Compound  System  Functional  Remark  Result
W(110) (clean surface)  reaction HfCp2Cl2 → C10H9Cl2Hf* + H* (by C-H scission; HfCp2Cl2 = dichlorobis(cyclopentadienyl)hafnium) at a full inhibitor layer of butanethiol (bound by BuSH → C4H9* + S* + ½ H2; 2.7 per nm²), 1.48 nm² cell  r2SCAN+rVV10  the inhibitors move aside, over an unknown barrier  reacting C–H bond distance at the saddle point 1.55 angstrom; reacting H–W bond distance at the saddle point 1.78 angstrom; reacting C–W bond distance at the saddle point 2.37 angstrom
Ru(0001) (clean surface)  reaction Ru(EtCp)(NC4H4) → C11H12NRu* + H* (by C-H scission; Ru(EtCp)(NC4H4) = (ethylcyclopentadienyl)(pyrrolyl)ruthenium) at a full inhibitor layer of acetylacetone (enol) (bound by Hacac → C5H7O2* + ½ H2; 2.5 per nm²), 1.57 nm² cell  r2SCAN+rVV10  a spectator ligand has slipped on or left its metal; an unconfirmed saddle; other bonds change too; the inhibitors move aside, over an unknown barrier  reacting C–H bond distance at the saddle point 1.45 angstrom; reacting H–Ru bond distance at the saddle point 1.68 angstrom; reacting C–Ru bond distance at the saddle point 2.13 angstrom
bare Cu(111)  reaction CoCp2 → C10H9Co* + H* (by C-H scission; CoCp2 = bis(cyclopentadienyl)cobalt) at a full inhibitor layer of butanethiol (bound by BuSH → C4H9S* + ½ H2; 6.1 per nm²), less one molecule per cell,, 1.48 nm² cell  r2SCAN+rVV10  -  reacting C–H bond distance at the saddle point 1.69 angstrom; reacting H–Cu bond distance at the saddle point 1.58 angstrom; reacting C–Cu bond distance at the saddle point 2.05 angstrom